With DFT-r2SCAN, we obtain for Al5Ga3Ge4O20 (P1) a reflectance at 589 nm of 7.340 %, a refractive index at 589 nm of 1.743, an extinction coefficient at 589 nm of 0.000, a refractive index at 193 nm of 2.005 and an extinction coefficient at 193 nm of 0.274. Calculations on monoclinic Ca2RuIrO6 (C2/m, No. 12) with rMS-RPBEl yield a reflectance at 589 nm of 19.39 %, a refractive index at 589 nm of 2.547, an extinction coefficient at 589 nm of 0.242, a refractive index at 193 nm of 2.151 and an extinction coefficient at 193 nm of 1.518. Calculations on tetragonal La4Pt4MgIn (P4/m, No. 83) with DFT-PBEsol yield a reflectance at 589 nm of 47.81 %, a refractive index at 589 nm of 2.516, an extinction coefficient at 589 nm of 2.631, a refractive index at 193 nm of 1.174 and an extinction coefficient at 193 nm of 2.138. With rMS-RPBEl, we obtain for tetragonal Hf2IrSi2 (P4/mbm, No. 127) a reflectance at 589 nm of 49.38 %, a refractive index at 589 nm of 4.522, an extinction coefficient at 589 nm of 2.289, a refractive index at 193 nm of 2.368 and an extinction coefficient at 193 nm of 2.468. Calculations on Ga3AlAs3Sb (Cm) with GAM yield a reflectance at 589 nm of 43.03 %, a refractive index at 589 nm of 4.166, an extinction coefficient at 589 nm of 1.601, a refractive index at 193 nm of 0.890 and an extinction coefficient at 193 nm of 2.301. Calculations on Ru3Pt5Al8 (Pm-3m) with DFT (LDA) (remark: doubtful) yield a reflectance at 589 nm of 47.71 %, a refractive index at 589 nm of 2.677 and an extinction coefficient at 589 nm of 2.638. Calculations on rhombohedral CsTcF6 (R-3m, No. 166) with DFT-r2SCAN yield a reflectance at 589 nm of 7.116 %, a refractive index at 589 nm of 1.728, an extinction coefficient at 589 nm of 0.000, a refractive index at 193 nm of 1.418 and an extinction coefficient at 193 nm of 0.016. Calculations on Zn replacing Al (Zn_{Al}) (site 2 of 3) in orthorhombic GaAl5Sb6 (Pmm2, No. 25) (1 of 10 replaced) with DFT-PBEsol yield a reflectance at 589 nm of 41.38 %, a refractive index at 589 nm of 4.448, an extinction coefficient at 589 nm of 0.818, a refractive index at 193 nm of 0.758 and an extinction coefficient at 193 nm of 2.128. Calculations on InFeTa2O8 (Cm) with DFT-r2SCAN (remark: doubtful: two programs disagree under PBEsol) yield a reflectance at 589 nm of 15.39 %, a refractive index at 589 nm of 2.291, an extinction coefficient at 589 nm of 0.001 and an extinction coefficient at 193 nm of 1.241. Calculations on Bi replacing Pb (Bi_{Pb}) in B1 lead sulfide (1 of 16 replaced) with MS1 yield a reflectance at 589 nm of 45.63 %, a refractive index at 589 nm of 4.915, an extinction coefficient at 589 nm of 1.084, a refractive index at 193 nm of 0.848 and an extinction coefficient at 193 nm of 1.608. Calculations on theta-Al2Cu (I4/mcm) with MS1 yield a reflectance at 589 nm of 71.60 %, a refractive index at 589 nm of 3.396, an extinction coefficient at 589 nm of 5.339, a refractive index at 193 nm of 0.541 and an extinction coefficient at 193 nm of 2.158. Calculations on hexagonal CaSb (P63/mmc, No. 194) with r²SCAN+D4 yield a reflectance at 589 nm of 19.30 %, a refractive index at 193 nm of 1.713 and an extinction coefficient at 193 nm of 1.924. With DFT-PBEsol, we obtain for monoclinic SnPb5S3Se3 (Cm, No. 8) a reflectance at 589 nm of 55.71 %, a refractive index at 589 nm of 5.666, an extinction coefficient at 589 nm of 2.596, a refractive index at 193 nm of 1.024, an extinction coefficient at 193 nm of 1.439 and an onset of strong absorption (10 per μm) of 1.111 eV. With MS2, we obtain for Ta2TiNb3Pt2 (C2) a reflectance at 589 nm of 66.49 %, a refractive index at 589 nm of 3.928, an extinction coefficient at 589 nm of 4.754, a refractive index at 193 nm of 1.664 and an extinction coefficient at 193 nm of 2.728. With DFT-r2SCAN, we obtain for Ti2VSi2 (P4/mbm) a reflectance at 589 nm of 50.78 %, a refractive index at 589 nm of 3.321, a refractive index at 193 nm of 2.129 and an extinction coefficient at 193 nm of 2.186. With DFT-r2SCAN, we obtain for rhombohedral Au12InSi (R-3, No. 148) (remark: doubtful: it relaxed to a cell whose proportions differ from the given one's by over 8%) a reflectance at 589 nm of 74.48 %, a refractive index at 589 nm of 1.493, an extinction coefficient at 589 nm of 4.146, a refractive index at 193 nm of 1.459 and an extinction coefficient at 193 nm of 1.701. Calculations on Au5Sn (R32) with DFT-r2SCAN yield a reflectance at 589 nm of 71.99 %, a refractive index at 589 nm of 1.707, an extinction coefficient at 589 nm of 4.129 and an extinction coefficient at 193 nm of 1.685. With DFT (LDA), we obtain for monoclinic WHfSiGe3 (C2, No. 5) a reflectance at 589 nm of 53.70 %, a refractive index at 589 nm of 4.364, an extinction coefficient at 589 nm of 2.989, a refractive index at 193 nm of 1.600 and an extinction coefficient at 193 nm of 3.395. With rev-vdW-DF2, we obtain for substitutional Co (Co_{C}) (site 1 of 2) in 2H graphite (carbon) (Co doping level: 3.57%) a reflectance at 589 nm of 27.04 %, a refractive index at 589 nm of 2.634, an extinction coefficient at 589 nm of 1.112 and a refractive index at 193 nm of 0.978. Calculations on orthorhombic Cs2LiAgBrCl3 (Pmm2, No. 25) with DFT-r2SCAN yield a reflectance at 589 nm of 7.731 %, a refractive index at 589 nm of 1.770, an extinction coefficient at 589 nm of 0.000, a refractive index at 193 nm of 2.182 and an extinction coefficient at 193 nm of 0.238. Calculations on monoclinic Sn3Si2C (Cm, No. 8) with DFT-r2SCAN yield a reflectance at 589 nm of 62.64 %, a refractive index at 589 nm of 3.354, an extinction coefficient at 589 nm of 4.118, a refractive index at 193 nm of 0.946 and an extinction coefficient at 193 nm of 2.099. With DFT-r2SCAN, we obtain for orthorhombic MgIn2CuAl3Ge2 (Amm2, No. 38) a reflectance at 589 nm of 74.05 %, a refractive index at 589 nm of 3.264, an extinction coefficient at 589 nm of 5.668, a refractive index at 193 nm of 0.395 and an extinction coefficient at 193 nm of 2.269. With MVS, we obtain for orthorhombic Pt3AuB4 (C222, No. 21) a reflectance at 589 nm of 36.93 %, a refractive index at 589 nm of 2.880, an extinction coefficient at 589 nm of 1.792, a refractive index at 193 nm of 1.728 and an extinction coefficient at 193 nm of 1.673. With DFT-r2SCAN, we obtain for orthorhombic Ga5N3S3 (Pmm2, No. 25) a reflectance at 589 nm of 21.64 %, a refractive index at 589 nm of 2.732, an extinction coefficient at 589 nm of 0.139, a refractive index at 193 nm of 2.860 and an extinction coefficient at 193 nm of 1.685.